compound, space group, case, theory, surface energy [J m⁻²]
Ag2BeSnS4 (0 0 1), I-42m, "top layer a half-occupied layer of Ag, then 2 S", r2SCAN meta-GGA, 0.53
Ba2Pd2Ga3 (0 0 1), C2/m, "top layer a half-occupied layer of Ga, then Pd", r2SCAN meta-GGA, 0.67
CuGaSiSe4 (1 0 0), I-4, "top layer a half-occupied layer of Se, then CuGaSi", r2SCAN meta-GGA, 0.44
SrMg2N2 (0001), P-3m1, "top layer Mg, then N", r2SCAN meta-GGA, 1.06
Zn2Si2As3P, C2, "(100) surface, ending in half a plane of As over ZnSi", r2SCAN meta-GGA, 1.04
KBaAsO4, Pnma, "(100) surface, ending in Ba (out of BaO) over O (out of BaO), K, O, 2 O, As, As, 2 O, O, K, BaO, BaO and K", r2SCAN meta-GGA, 0.67
monoclinic Nb12WO33 (1 0 -1), -, "top layer O, then a half-occupied layer of Nb, a half-occupied layer of O, O (out of 3 O), a half-occupied layer of Nb, 2 O (out of 3 O), a half-occupied layer of O, a half-occupied layer of Nb and O", r2SCAN meta-GGA, 0.89
Ga(NH3)F3 (1 0 0), Aem2, "top layer a half-occupied layer of F, then H2F", r2SCAN+rVV10, 0.72